Computed values

Task: estimate the AM05 result for Pd$_3$AgCuAu$_3$In$_4$ [P3m1, no. 156] (remark: doubtful: it includes the strain energy of another functional's geometry).
Answer: formation energy referenced to the P3m1 phases of Pd$_3$AgCu$_4$In$_4$ and Pd$_3$AgAu$_4$In$_4$ -7.146 meV atom⁻¹